{"formula": "W-doped Σ9 (114)[1-10] symmetric tilt grain boundary of fcc Ir", "case": "A = 1.25 nm² per solute", "xc": "r²SCAN", "remark": "this method missed its lab check", "minimum segregation energy over all sites, relative to a substitutional site in bulk Ir (negative if bound) [eV]": -0.36}
{"formula": "Si2N2O", "sg": "Cmc21", "case": "vacancy–C defect pair (V_N–C_N), charge +2, atom: N with 4 Si at 1.79 to 2.04 Å, 4.5 Å from the defect", "xc": "r²SCAN ΔSCF", "remark": "such values missed their lab check", "ΔEB(N 1s) relative to the perfect crystal [eV]": 2.21, "N 1s initial-state CLS vs. defect-free bulk [eV]": 2.54, "core-hole screening component of the nitrogen 1s XPS chemical shift vs. the defect-free crystal [eV]": -0.33}
{"formula": "aqueous silicon–hydrogen bond oxidation in the Si(SiH3)F2–H cluster model of Si with ClO⁻ as the oxidant", "case": "3 additional explicit water molecules, 1 M etchant, stepwise oxidation, alternative to the lowest pathway found", "xc": "r²SCAN-D4/SMD//B3LYP-D4", "remark": "this method missed its lab check; rough, as a constrained structure stands in for a saddle; only the oxidant's O transfer was searched, and its Cl transfer may be much faster", "maximum Gibbs energy rise from the reactants or any minimum to a later transition state at 25 °C [kJ/mol]": 46.0}
{"formula": "calcium and hafnium co-doped Al0.67Sc0.33N, hexagonal BN-like polymorph with planarity enforced, 8.33% and 8.33% of cation sites respectively", "case": "zero stress, one Al24Sc16Hf4Ca4N48 special quasirandom structure (SQS)", "xc": "r²SCAN+rVV10", "average AIM (Bader) charge of Al [e]": 2.50, "average AIM (Bader) charge of Sc [e]": 1.88, "average AIM (Bader) charge of Hf [e]": 2.34, "average AIM (Bader) charge of Ca [e]": 1.40, "average AIM (Bader) charge of N [e]": -2.19}
{"formula": "Al(iPr-amd)Cl adsorbed on Al/Cu-terminated θ-CuAl2(101)", "case": "iPr-amd: N,N'-diisopropylacetamidinate", "xc": "rev-vdW-DF2", "q_ads (Bader) [e]": 0.29, "ΔΦ_ads at an area of 1.88 nm² per adsorbate [eV]": -0.72, "highest harmonic vibrational frequency of the adsorbate [cm^-1]": 3061}
{"formula": "rutile GeO2", "sg": "P42/mnm", "case": "Al on Ge's site next to Ga on Ge's site, charge -1, spin 1/2, about Cs symmetry, nucleus: O with 1 Ge at 1.95 Å, 1 Al at 1.98 Å and 1 Ga at 2.05 Å, with the most spin", "xc": "HSE", "Fermi contact hyperfine coupling a_iso of ¹⁷O [MHz]": -54.1, "electron–nuclear dipolar coupling constant T for ¹⁷O (A∥ = A_iso + 2T) [MHz]": -125, "e²qQ/h for ¹⁷O [MHz]": -12.1, "ηQ": 0.30, "spin density integrated over the atom's Voronoi cell [electrons]": 0.826, "net s-electron spin within the atom's projector augmented-wave sphere [electrons]": 0.013}
{"formula": "hydroxylated α-Al2O3(0001) (15.3 bridging OH/nm²)", "case": "C atom (in a molecule with no bond to the surface; bonded to O and 3 C; one of 4 alike) of intact adsorbed Hf(OtBu)4, adsorption density 0.73 nm⁻²", "xc": "HSE06 ΔSCF on r²SCAN+rVV10 geometries", "remark": "its lab check passed, but had no case like this", "C 1s core ionization energy (relative to the vacuum level of the surface with no adsorbate, calibrated using one experimental peak) [eV]": 291.20}
{"formula": "amorphous InGa3Zn2O8 with an amorphous HfO2 overlayer", "case": "added Ti atom (bonded to 6 O at 1.79 to 2.22 Å; 2.4 Å into the amorphous InGa3Zn2O8 from the interface) at Ti on Ga's site with added H (charge +2; 2.7 Å into the amorphous InGa3Zn2O8 from the interface) in a stack", "xc": "HSE06 ΔSCF", "remark": "atoms' shifts narrowly missed their lab check; one small model of the interface; includes a wider rearrangement of the stack", "Ti 2p3/2 BE vs. amorphous InGa3Zn2O8 VBM (calibrated to one measured line) [eV]": 455.55}
{"formula": "gaseous Zr(SiH3)(NMe2)3⁺", "case": "doublet, cation of: tris(dimethylamido)(silyl)zirconium", "xc": "ωB97X-D3(BJ)", "net atomic charge of zirconium in the Hirshfeld scheme [e]": 0.69, "q_Hirshfeld(SiH3) [e]": 0.10, "net Hirshfeld charge of each dimethylamido group [e]": 0.07, "Zr Hirshfeld spin population": 0.20, "silyl Hirshfeld spin population": 0.36, "ρ_spin(Hirshfeld) per NMe₂ ligand": 0.15}
{"formula": "neutral Hf–O bond hydrolysis in Hf(OH)3–OHf(OH)3 (HfO2 cluster model) in water", "case": "no additional explicit H2O molecules, 1 mol/L etchant, hydrolytic route", "xc": "ωB97M-V/C-PCM//B3LYP-D4", "remark": "this method missed its lab check; the metal has fewer neighbors than in many solids, so may react far more easily than its film; the metal may hold too few waters; ωB97M-V's barriers on metals are below measured ones; forms with a further bridge, which can be much lower, were left out", "maximum Gibbs energy rise from the reactants or any minimum to a later transition state at 25 °C [kJ/mol]": 78.2, "log10 of the Eyring rate constant per bond (s⁻¹) in pure water at 25 °C": -0.9}
{"formula": "RuAl", "sg": "Pm-3m", "case": "P on Al's site near Al on Ru's site", "xc": "RPBE + defect scattering theory", "remark": "not checked against measurements", "Δρ0/c in the dilute limit [μΩ cm per at.%]": 9.54}
{"formula": "a shorted capacitor of tetragonal (P4mm) PbZr0.5Ti0.5O3 (001) between Ag(001) electrodes", "case": "16 cation planes thick, ending in (Zr,Ti)O2 below and PbO above, ordered alloy, fcc Ag strained to fit the film, single domain, at the bottom electrode", "xc": "PBEsol on r²SCAN+rVV10 geometries", "remark": "the same calculation in r2SCAN+rVV10 missed its lab check; sensitive to the k-mesh; an interface reacted; a band edge may be pinned at the Fermi level; includes any change in the interface's bonding", "electron barrier change ΔΦn upon polarization switching (away from the electrode minus toward it) [eV]": 1.58}
{"formula": "m-HfO2", "case": "Lu–C defect pair (Lu_Hf–C_O), q = +2, S = 1/2, 3-fold coordinated O site with a mean Hf–O distance of 2.08 Å, approximate C1 symmetry", "xc": "PBEsol on HSE06 geometries", "combined contribution of all carbon atoms to the net spin magnetisation [electrons]": 0.49, "combined contribution of all hafnium atoms to the net spin magnetisation [electrons]": 0.18, "combined contribution of all lutetium atoms to the net spin magnetisation [electrons]": 0.00, "combined contribution of all oxygen atoms to the net spin magnetisation [electrons]": 0.33}
{"formula": "Si0.5Ge0.5(100)-(2×1), with one Cl on each dimer atom", "case": "Cl atom (bonded to Si of the surface; Cl-surface Si 2.06 Å) of reacted Cl2 (split into 2 × Cl (on Si)), coverage 0.82 per nm²", "xc": "PBEsol ΔSCF on r²SCAN+rVV10 geometries", "remark": "one random arrangement of the alloy; other products may be lower", "Cl 2p3/2 core ionization energy (relative to the vacuum level of the surface with no adsorbate, calibrated using one experimental peak) [eV]": 204.67}
{"formula": "Mo(110)/w-Al0.67Sc0.33N(0001)/Mo(110) capacitor in short circuit", "case": "8 cation planes thick, ordered alloy with zigzag chains of the rarer cation, bcc Mo strained to fit the film, single domain, with Ga in place of all the outermost cations at its top interface, polarized toward the top interface, planes counted from the interface that the polarization points away from", "xc": "r²SCAN+rVV10", "remark": "not checked against measurements", "polar cation–anion offset (out of plane, cation plane no. 1) [Å]": 0.56, "polar cation–anion offset (out of plane, cation plane no. 2) [Å]": 0.53, "polar cation–anion offset (out of plane, cation plane no. 3) [Å]": 0.53, "polar cation–anion offset (out of plane, cation plane no. 4) [Å]": 0.54, "polar cation–anion offset (out of plane, cation plane no. 5) [Å]": 0.53, "polar cation–anion offset (out of plane, cation plane no. 6) [Å]": 0.52}
{"formula": "initially bare anatase TiO2(001), after replacing 7.0 O per nm² by 2 F each", "case": "reaction O(surface) + 2 HF(g) → 2 F(surface) + H2O(g), 1.28 nm² cell", "xc": "rev-vdW-DF2//r²SCAN+rVV10", "remark": "not checked against measurements; the starting surface has a lower form", "avg. reaction energy, zero to current coverage [eV]": -1.67, "interval-averaged reaction energy (coverage from 5.5/nm² to the current coverage) [eV]": -1.25}
{"formula": "amorphous In-Ga-Zn oxide (In:Ga:Zn = 2:1:3)", "case": "In atom (bonded to 6 O; to 5 O without the defect; 3.84 Å from the defect) at an O vacancy holding two H (charge +2; as one H on metal and a hydroxyl; the missing O was bonded to 2 In and 2 Zn; nearest metals In at 2.1 Å, In at 2.2 Å, Zn at 2.6 Å, Zn at 3.1 Å and Zn at 3.2 Å)", "xc": "r²SCAN", "remark": "not checked against measurements; a learned potential made the glass; without the cell's charged background, about 0.2 eV higher per unit of positive charge; with the core hole its sign may differ", "initial-state contribution to the In 1s binding energy shift from the average over In atoms in the defect-free film [eV]": 0.32, "initial-state chemical shift of the In 1s XPS binding energy from the same atom's defect-free value [eV]": 0.38}
{"formula": "hydroxylated wurtzite ZnO(10-10) slab with surface densities of 3.0 terminal OH, 3.0 bridging OH and 3.0 H2O per nm²", "case": "surface O atom (bonded to H and Zn, and to Al of the adsorbate; donating an H bond to O; level with the adsorbate-free surface's top heavy atom) beside the adsorbed product of the step O-H* + AlMe3 → O-AlMe2* + CH4, adsorption density 0.75 nm⁻²", "xc": "r²SCAN on r²SCAN+rVV10 geometries", "remark": "the product may have lower forms", "ground-state partial charge on O from Bader analysis [e]": -1.46, "Bader charge on O in the core-hole state, including the charge of the hole [e]": -0.94}
{"formula": "aqueous Ge(SiH3)3-OH + HF + H3O⁺ reaction (Ge–O cleavage, SiGe cluster model)", "case": "associative mechanism, 3 additional explicit waters, preformed etchant complex at 1 mol/L", "xc": "ωB97M-V/SMD//B3LYP-D4", "remark": "this method missed its lab check; no saddle was found, so a constrained structure stands in for it", "electronic energy of the first saddle point (Ge–F bond making with H transfer) relative to the separated-reactant asymptote [kJ/mol]": -37.1}
{"formula": "a-InZnO (In:Zn = 2:1)", "case": "In atom (bonded to 5 O at 2.08 to 2.19 Å), pristine structure from quench run 5", "xc": "r²SCAN", "remark": "such values missed their lab check, which had only other elements; a learned potential made the glass; the sign means little, as η is near 1", "quadrupole coupling constant C_Q of ¹¹⁵In [MHz]": -154, "asymmetry parameter η of the electric field gradient tensor": 0.92}
{"formula": "defect complex of an oxygen vacancy and an added hydrogen atom near the a-La2O3/a-SiO2 heterointerface", "case": "distance from interface 1 into the amorphous La2O3: 1.8 Å", "xc": "HISS", "remark": "one site in one model; shallow levels aren't counted; the passivant doesn't stay bonded at the defect; includes a wider rearrangement of the stack", "lowest-formation-energy charge state with the Fermi level at the valence band edge of amorphous La2O3 [e]": 3, "stable charge state at the CBM of amorphous La2O3 [e]": -1}
{"formula": "zinc-blende GaAs", "sg": "F-43m", "case": "Ga–B defect pair (Ga_As–B_Ga), charge -1, spin 1/2, about Cs symmetry, nucleus: Ga with 4 As at 2.46 to 2.47 Å, 6.21 Å from the atom with the most spin, mean of 2 alike", "xc": "DD-PBE0 on HSE06 geometries", "remark": "the isotropic part lacks core polarization", "A_iso(⁶⁹Ga) [MHz]": 49.3, "dipolar hyperfine coupling T(⁶⁹Ga) (A∥ = A_iso + 2T) [MHz]": 7.08}
{"formula": "Mg3CdTe4", "sg": "P-43m", "case": "La on Cd's site, an ordered alloy, in the growth that favours it most, with chemical potentials relative to the elements of -3.14 eV for La and 0 eV for Cd", "xc": "r²SCAN+rVV10 with HSE06 band edges", "remark": "not checked against measurements", "E_f(q = +1, EF = E_VBM) [eV]": 0.05, "E_f(q = -1, EF = E_VBM) [eV]": 5.78, "defect formation enthalpy with the Fermi energy at midgap [eV]": 1.42}
{"formula": "Si(001) with an overlayer of SiO2", "case": "Si atom (bonded to 1 O at 1.61 Å, 1 H at 1.70 Å and 2 Si at 2.29 Å; bonded to the added H; 1.0 Å into the Si from the interface) at a regular Si-Si bond with added H (charge +1; 0.1 Å into the Si from the interface) in a stack", "xc": "HSE", "remark": "one small model of the interface; the passivant doesn't stay bonded at the defect; the named bond stays whole, and another breaks", "net charge on Si from ground-state IAO population analysis [e]": 0.77}